Computed values

Q: What does r²SCAN give for Cs4H3F (I4/mmm) (remark: without LO-TO splitting)?
A: The highest zone-center phonon is 587 cm⁻¹.

Q: What does GGA-PBEsol give for AgLaCoAl2 (P4/mmm) (remark: without LO-TO splitting)?
A: The highest zone-center phonon is 474 cm⁻¹.

Q: What does r²SCAN give for W2Ta (Cmmm) (remark: without LO-TO splitting)?
A: The highest zone-center phonon is 212 cm⁻¹.

Task: estimate the GGA-PBEsol result for ordered Sn0.2Ge0.8 (R3m) (-0.8% strain applied along the [0001] axis) (remark: without LO-TO splitting).
Answer: highest zone-center phonon 276 cm⁻¹

Q: What does WC give for SrAgZnGa (R3m) (remark: without LO-TO splitting)?
A: The highest zone-center phonon is 200 cm⁻¹.

Task: estimate the PET-OMAD-S (machine-learned potential) result for TaTi3C2N2 (P3m1) (remark: without LO-TO splitting).
Answer: highest zone-center phonon 663 cm⁻¹

Q: What does PET-OMat-S (machine-learned potential) give for CaY2Ru (P4/mmm) (remark: without LO-TO splitting)?
A: The highest zone-center phonon is 181 cm⁻¹.

Task: estimate the GGA-PBEsol result for Y2GeO5 (Cmc21) (remark: without LO-TO splitting).
Answer: highest zone-center phonon 813 cm⁻¹

Task: estimate the HSE result for Nb4Pt (Fmmm) (remark: without LO-TO splitting).
Answer: highest zone-center phonon 211 cm⁻¹

Task: estimate the MACE-MPA-0 (machine-learned potential) result for ordered InP0.4As0.6 (Cm) (at p = 6 GPa) (remark: without LO-TO splitting).
Answer: highest zone-center phonon 350 cm⁻¹

Task: estimate the PET-OMat-S (machine-learned potential) result for CaYAg2Ga4 (Amm2) (remark: without LO-TO splitting).
Answer: highest zone-center phonon 204 cm⁻¹

Q: What does PET-OMAD-S (machine-learned potential) give for VNbMo6 (Amm2) (remark: without LO-TO splitting)?
A: The highest zone-center phonon is 269 cm⁻¹.

Q: What does GGA-PBEsol give for Ir2Co5NiGe4 (Fmm2) (remark: without LO-TO splitting)?
A: The highest zone-center phonon is 342 cm⁻¹.

Task: estimate the HSE result for Zr2TaNbGe2 (Immm) ((001) in-plane biaxial strain of +1.5%) (remark: without LO-TO splitting).
Answer: highest zone-center phonon 262 cm⁻¹

Q: What does GGA-PBEsol give for pyrite-type PtBi2 (remark: without LO-TO splitting)?
A: The highest zone-center phonon is 145 cm⁻¹.

Q: What does r²SCAN give for CoNi3Ga4Ge4 (I-42m) (remark: without LO-TO splitting)?
A: The highest zone-center phonon is 269 cm⁻¹.

Task: estimate the GGA-PBEsol result for MgY3C (Pm-3m) (remark: without LO-TO splitting).
Answer: highest zone-center phonon 246 cm⁻¹

Q: What does rVV10 give for Mo3S5Se (R3) (using the Zr3S5Se cell parameters) (remark: without LO-TO splitting)?
A: The highest zone-center phonon is 422 cm⁻¹.

Q: What does r²SCAN give for MgBe2P2 (P-3m1) (remark: without LO-TO splitting)?
A: The highest zone-center phonon is 531 cm⁻¹.

Q: What does r²SCAN give for HfZr2N (C2) ([100] axis strained by +1%, remaining dimensions unchanged) (remark: without LO-TO splitting)?
A: The highest zone-center phonon is 497 cm⁻¹.

Task: estimate the GGA-PBEsol result for ordered Sn0.25Si0.75 (Pmmn) (remark: without LO-TO splitting).
Answer: highest zone-center phonon 491 cm⁻¹

Q: What does PET-OMat-S (machine-learned potential) give for CuAgZnSiTe4 (I-4) (remark: without LO-TO splitting)?
A: The highest zone-center phonon is 327 cm⁻¹.

Task: estimate the HSE result for Sc2NiZn (Amm2) (on the lattice of Y2NiZn) (remark: without LO-TO splitting).
Answer: highest zone-center phonon 204 cm⁻¹

Q: What does SevenNet-0 (machine-learned potential) give for ordered Sn0.3Si0.7 (I-4m2) ((001) in-plane biaxial strain of -1.5%) (remark: doubtful: it relaxed to a cell whose proportions differ from the given one's by over 8%; without LO-TO splitting)?
A: The highest zone-center phonon is 435 cm⁻¹.